Simulation summary

With r²SCAN+rVV10, we obtain for a near-interfacial regular In-O bond in model 2 of the amorphous SiO2/InGaZnO4 stack, both layers being amorphous (0.4 Å into the amorphous SiO2 from interface 1, total charge 0, reaction: In-O + H2O → In-OH + H-O) (remark: one path at one site in one model; the bonds that change differ from those named; an end point may not be fully relaxed; the start differs between HSE06 and r2SCAN; not checked against measurements) a forward energy barrier of 1.45 eV.

Calculations on the reaction 1/2 H2(g) → H(surface) on initially bare TiN(100), after adsorbing 11.2 H per nm² (0.71 nm² cell) with r²SCAN+rVV10 (remark: not checked against measurements; a rebuilt layer, which a real surface needn't reach) yield a mean energy of reaction for building up this coverage from zero of 0.06 eV and a ΔEr averaged over the coverage interval starting at 8.4 nm⁻² and ending at this coverage of 0.17 eV.

With r²SCAN on r²SCAN+rVV10 geometries, we obtain for a surface Ru atom (bonded to O and 9 Ru, and to 2 O of the adsorbate; 1.0 Å below the adsorbate-free surface's top heavy atom) beside reacted RuO4 (split into O2Ru (on Ru) and 2 × O (on Ru)) on Ru(0001), with a quarter layer of O in hcp hollows (2×2) (coverage 0.99 per nm²) (remark: other products may be lower) a ground-state Bader charge of Ru of 0.63 e and a Bader charge on core-ionised Ru, counting the hole's positive charge of 0.28 e.

With B3LYP-D4/C-PCM with no outer waters, we obtain for the aqueous species Co(C3H10N2)(H2O)4²⁺ (octahedral, quartet, ligand bound by 2 amine N; ligand, in any protonation state: 1,3-diaminopropane) a maximum harmonic vibrational wavenumber of 3835 cm^-1.